Compound & Space group & Case & Theory & Remark & Result \\
\hline
BaGe2Ni (11-20) surface & R-3m & thickness t = 14.2 Å & DFT-PBEsol & doubtful & D(E) averaged from about 0.2 eV below to about 0.2 eV above E_F 0.666 states/eV per atom \\
Al5TaTi4 & P2/m & - & DFT (r2SCAN) & - & lattice parameter along the a axis 6.944 Å; lattice constant b 2.817 Å; c-axis length 8.628 Å; mass per unit volume 5.218 g/cc; mean nearest-neighbour distance 2.808 Å; conventional-cell β 107.0 degrees \\